DFT results

La2O13Ti5 in C2, monoclinic was studied in DFT-HSE06, where its calculated least direct gap equals 3.44 eV and its calculated band gap with spin-orbit coupling equals 3.44 eV.